Within r2SCAN+U, KVO2 in C2/m is found to have a compression modulus of 119 GPa. Hf₅MoAl₂ in #166 was studied in r²SCAN, where its compression modulus equals 125 GPa. Within r2SCAN+rVV10, CuIn in #194 is found to have a compression modulus of 88 GPa. Dy4MgAl3B16 in Pmm2 was studied in r²SCAN, where its compression modulus equals 180 GPa. AcCrO₄ in #14 was studied in r2SCAN+U, where its compression modulus equals 99 GPa. NdAsSe in #11 was studied in r2SCAN+rVV10, where its compression modulus equals 71 GPa. Within r2SCAN+U, Mg₄TiO₅ in #13 is found to have a compression modulus of 169 GPa. Within r²SCAN, ordered Ta₀.₅Nb₀.₅MnCo₂ in #123 is found to have a compression modulus of 196 GPa.